First-principles data

Calculations on barium copper gold phosphide (Ba$_{2}$CuAu$_{3}$P$_{8}$) (C2) with DFT (PBEsol) yield a mixing energy relative to BaAu$_{2}$P$_{4}$ and BaCu$_{2}$P$_{4}$ in the Fddd structure of 1.487 meV per atom.